Calculations on Zn substituting for Si at the (011) twin boundary in MnP-type NiSi (1.51 solute atoms per nm²) with GGA-PBEsol (remark: not checked against measurements; the solute's site lies off the boundary plane) yield a ΔE_seg, most stable site, referenced to the like site in bulk NiSi (negative for binding) of 0.09 eV.